* atomic O coadsorbed with Cp on Mo(110) (Cp preadsorbed at 1.7 per nm²), simulation cell of 1.75 nm² in the surface plane: rev-vdW-DF2 (remark: this method missed its lab check on clean surfaces; the clean surface's cell may differ in width) ΔΔE_ads vs. clean surface (positive = weaker binding) -0.01 eV